Calculated properties

Task: estimate the DFT (LDA) result for a 2D sheet of ordered Hf0.8Zr0.2S2 (+2% uniaxial strain in its plane, at right angles to a shortest lattice vector).
Answer: unit cell dimension a 3.562 angstrom, lattice parameter b 31.54 angstrom, average nearest-neighbour interatomic distance 2.516 angstrom, geometric thickness (center to center of the outermost atoms) 2.861 angstrom, d_min(Zr–first shell) 2.526 angstrom and first-shell Zr bond distance (max.) 2.549 angstrom

Task: estimate the DFT-r2SCAN result for ordered Ge0.75Sn0.25 (#187) (remark: without LO-TO splitting).
Answer: maximum zone-center phonon frequency (no LO-TO splitting) 279 cm⁻¹

Q: What does DFT-PBEsol give for a sheet of In4TeSeS2 (+2% uniaxial strain in its plane, at right angles to a shortest lattice vector)?
A: The harmonic mean of the directional hole effective masses is 0.291 mₑ.

Task: estimate the DFT-PBE result for PtNi3HfSi (P3m1).
Answer: calculated band gap 0.0 eV